First-principles data

Crystal & Symmetry & System & Theory & Remark & Result \\
\hline
α-aluminum(III) oxide & - & Ni_i, with 1 × 10²⁰ cm⁻³ of charge-neutral defects & PBEsol (partly with r²SCAN force constants) + T-matrix and Boltzmann transport & the same calculation in r2SCAN missed its lab check & mean phonon-defect scattering rate (2 THz) 190 ns⁻¹; mean phonon-defect scattering rate (3 THz) 17 ns⁻¹; mean phonon-defect scattering rate (4 THz) 180 ns⁻¹; mean phonon-defect scattering rate (6 THz) 140 ns⁻¹; mean phonon-defect scattering rate (8 THz) 140 ns⁻¹; mean phonon-defect scattering rate (12 THz) 170 ns⁻¹ \\
(0001) face of β-Si3N4 bearing 6.0 NH2 and 6.0 NH per 100 Å² & - & reaction N-H* + N-Ta(NMe2)4* → (N)2Ta(NMe2)3* + HNMe2 (later ligand exchange; following N-H* + Ta(NMe2)5 → N-Ta(NMe2)4* + HNMe2; the grafted Ta is bonded to one NH of the surface), lateral cell size 1.50 nm² & transition-state theory on rev-vdW-DF2//r²SCAN+rVV10 & r2SCAN+rVV10 missed its lab check on barriers; may be largely strain & log10 of the rate constant of crossing the barrier in s⁻¹ (100 °C) -4.8; log10 of the rate constant of crossing the barrier in s⁻¹ (200 °C) -1.1; log10 of the rate constant of crossing the barrier in s⁻¹ (300 °C) 1.4; log10 of the rate constant of crossing the barrier in s⁻¹ (400 °C) 3.1 \\
4H-SiC (P63mc) with Mn on 2.78% of the Si sites (1.3×10²¹ cm⁻³) & - & periodic array of neutral dopants, site beside 4 C (quasi-cubic), at the undoped r2SCAN lattice, site symmetry 3m, no spin-orbit coupling & LAK on r²SCAN geometries & not checked against measurements; another form is close in energy, and other methods may prefer it; one dopant per cell can't show mixed charge states & number of free carriers per dopant in the host's bands 0.00 \\
amorphous Ga-Zn oxide (Ga:Zn = 1:5) & - & Zn atom (bonded to 4 O; 3.60 Å from the defect) at an O vacancy holding one H (charge +1; as H on metal; the missing O was bonded to 1 Ga and 2 Zn; nearest metals Zn at 1.7 Å, Zn at 1.8 Å, Ga at 2.9 Å, Zn at 3.0 Å and Zn at 3.5 Å) & r²SCAN & not checked against measurements; a learned potential made the glass; without the cell's charged background, about 0.2 eV higher per unit of positive charge; with the core hole its sign may differ & initial-state Zn 1s binding-energy shift (relative to its element's mean in the defect-free film) -0.31 eV; initial-state Zn 1s binding-energy shift (relative to the same atom without the defect) -0.04 eV \\
clean monoclinic HfO2(001) surface & - & surface Hf atom (bonded to 5 O, and to Cl of the adsorbate; 0.8 Å below the adsorbate-free surface's top heavy atom; one of 2 alike) beside intact adsorbed TiCl4, adsorbed at a surface density of 0.95 × 10¹⁴ per cm² & HSE06 ΔSCF on r²SCAN+rVV10 geometries & its lab check passed, but had no case like this; the surface is metastable, as it has a lower form; its calibration, in a metal, may not carry over; at best metastable, as a reacted form is lower; less sure for a transition metal in a compound & core-level Hf 4f7/2 binding energy (from the vacuum level of the adsorbate-free surface, calibrated to one measured line) 22.07 eV \\
otherwise H-covered Si0.75Ge0.25(001)-2×1 & - & reaction Ge2H6(g) → GeH3* + GeH3* (dissociative adsorption) at the two atoms of one dimer (bare Si and bare Si), 2.41 nm² cell & transition-state theory on HSE06-D3(BJ)//r²SCAN+rVV10 & r2SCAN+rVV10 missed its lab check on barriers; a lower path may exist; a structure isn't fully relaxed; one random arrangement of the alloy & log10 of the rate constant of crossing the barrier in s⁻¹ (from the adsorbed state, 800 °C) 9.2; log10 of the rate constant of crossing the barrier in s⁻¹ (from the adsorbed state, 1000 °C) 9.9 \\
trigonal Al3Ni2 & P-3m1 & K_Al, lowest-energy inequivalent site & RPBE on r²SCAN geometries & not checked against measurements & solution energy (against bulk K and bulk Al) 5.18 eV \\
4H-carborundum & P63mc & Si_C–O_C, global-minimum configuration found for each charge state & HSE & not checked against measurements & relaxation volume (charge 0) 16.8 Å³; slope of the formation energy with tensile biaxial strain in the (001) plane (charge 0) -388 meV/%; slope of the formation energy with tensile strain under uniaxial stress along [100] (charge 0, minimum over orientations) -241 meV/%; slope of the formation energy with tensile strain under uniaxial stress along [100] (charge 0, maximum over orientations) 9 meV/% \\